cubic MgO (space group Fm-3m, cubic), ion: Ni2+, site: Mg
functional: NEVPT2
position of the ³T_2(³F) band of Ni²⁺: 1.163 eV
Ni²⁺ ³A_2 → ³T_1(F) transition energy: 1.98 eV
energy of the ³T_1(³P) absorption band of Ni²⁺: 3.51 eV

MgAlBO4 (space group Pnma)
functional: NEVPT2
position of the ³T_2(³F) band of Ni²⁺: 0.979 eV
Ni²⁺ ³A_2 → ³T_1(F) transition energy: 1.67 eV
energy of the ³T_1(³P) absorption band of Ni²⁺: 3.29 eV

La2MgPdO6 (space group P21/c)
functional: NEVPT2
position of the ³T_2(³F) band of Ni²⁺: 1.287 eV
Ni²⁺ ³A_2 → ³T_1(F) transition energy: 2.15 eV
energy of the ³T_1(³P) absorption band of Ni²⁺: 3.69 eV

orthorhombic MgLa₂O₄ (space group Cmce, orthorhombic)
functional: NEVPT2
position of the ³T_2(³F) band of Ni²⁺: 1.338 eV
Ni²⁺ ³A_2 → ³T_1(F) transition energy: 2.31 eV
energy of the ³T_1(³P) absorption band of Ni²⁺: 3.88 eV